1. rhombohedral LaAlO3 (space group R-3c), Mg on Al's site, charge -1, atom: Al with 6 O at 1.84 to 1.92 Å, 3.8 Å from the defect: r²SCAN QTAIM atomic charge of Al in the ground state 2.51 e, defect-induced change in the Bader charge on aluminum -0.01 e
2. bare RuAl(110), surface Al atom (bonded to 6 Ru and 4 Al, and to B of the adsorbate; level with the adsorbate-free surface's top heavy atom) beside intact adsorbed BH3, coverage 1.00 per nm²: r2SCAN on r2SCAN+rVV10 geometries (remark: partly dissociated, with a bond stretched by over 18%) atoms-in-molecules (AIM) charge on Al in the ground state 1.84 e, final-state Bader charge of Al, including the core-hole charge 0.40 e
3. pristine (0001) facet of α-phase Al₂O₃, surface Al atom (bonded to 3 O, and to Cl of the adsorbate; 0.3 Å above the adsorbate-free surface's top heavy atom) beside intact adsorbed SiMe3Cl, surface coverage 0.73 nm⁻²: r2SCAN on r2SCAN+rVV10 geometries (remark: at best metastable, as a reacted form is lower) atoms-in-molecules (AIM) charge on Al in the ground state 2.46 e, final-state Bader charge of Al, including the core-hole charge 2.89 e
4. AlN(0001) with 3/4 ML of F (1 ML = one per top-layer Al atom), surface Al atom (bonded to F and 3 N; 1.8 Å below the surface's top heavy atom; one of 6 alike): r2SCAN on r2SCAN+rVV10 geometries (remark: the slab has an unscreened polarization field) atoms-in-molecules (AIM) charge on Al in the ground state 2.44 e, final-state Bader charge of Al, including the core-hole charge 2.74 e
5. adsorbate-free Si(100) with buckled Si-Si dimers in a p(2×2) arrangement, Al atom (in C2H6Al; bonded to 2 C, and to 2 Si of the surface) of reacted AlMe3 (split into C2H6Al (on Si) and CH3 (on Si)), surface coverage 0.85 nm⁻²: r2SCAN on r2SCAN+rVV10 geometries (remark: other products may be lower) atoms-in-molecules (AIM) charge on Al in the ground state 2.11 e, final-state Bader charge of Al, including the core-hole charge 1.45 e, screening electrons gained by the adsorbate with the core hole (Bader count, which overstates charge transfer) 1.16
6. Ir (space group Fm3̄m), Al diffusion via vacancies, replacing iridium, with an iridium-site vacancy as its partner: r²SCAN net atomic charge of Al from Bader analysis, lowest-energy state 2.27 e, m_Al, lowest-energy state 0.0 Bohr magnetons, defect-induced volume change upon relaxation, lowest-energy state -5.5 Å³, minimum Al-Ir distance in the ground state 2.66 Å
7. bare Al(111), surface Al atom (bonded to 9 Al, and to O of the adsorbate; level with the adsorbate-free surface's top heavy atom; one of 4 alike) beside reacted O2 (split into 2 × O (on Al)), coverage 0.91 per nm²: r2SCAN on r2SCAN+rVV10 geometries (remark: other products may be lower) atoms-in-molecules (AIM) charge on Al in the ground state 0.64 e, final-state Bader charge of Al, including the core-hole charge -0.62 e, difference between the highest and lowest initial-state Al 2p3/2 shifts of like atoms 0.10 eV
8. RuTi (space group Pm-3m), Al migration by the vacancy mechanism, on Ti's site, paired with a vacancy of Ti: r²SCAN Bader charge on Al at the saddle point 1.83 e, m_Al at the TS 0.0 Bohr magnetons, relaxation volume at the saddle point -2.8 Å³, nearest aluminum-ruthenium distance at the transition state 2.65 Å, nearest aluminum-titanium distance at the transition state 2.99 Å
9. one Al atom on free-standing monolayer 1H-WSe2 with O in place of one Se of the upper face, where it lands from below: r2SCAN+rVV10 Q_B(Al) 0.89 e, distance of closest approach between Al and Se atoms 2.68 Å
10. clean NiAl(110) slab, surface Al atom (bonded to 6 Ni and 4 Al, and to Br of the adsorbate; 0.1 Å below the adsorbate-free surface's top heavy atom; one of 2 alike) beside reacted Br2 (split into 2 × Br (on Al and Ni)), surface coverage 1.08 nm⁻²: r2SCAN on r2SCAN+rVV10 geometries (remark: other products may be lower) atoms-in-molecules (AIM) charge on Al in the ground state 1.71 e, final-state Bader charge of Al, including the core-hole charge 0.19 e
11. an extra Al atom in amorphous La2Si2O7, charge +3, mean over cells: r²SCAN (remark: a learned potential made the glass) atoms-in-molecules charge of Al in the pre-migration state 2.58 e, total magnetic moment in the initial state of migration 0 Bohr magnetons, nearest-neighbor distance of Al in the initial state of migration 1.73 Å, initial-state strain energy of the glass matrix for migration 8.12 eV
12. hafnium zirconium oxide HfZrO₄ (space group Pc), (Al_Hf–Al_Hf) defect complex, polar orthorhombic phase, Hf and Zr in alternate (001) planes, charge -2, atom: Al with 6 O at 1.89 to 2.17 Å, part of the defect: r²SCAN QTAIM atomic charge of Al in the ground state 2.52 e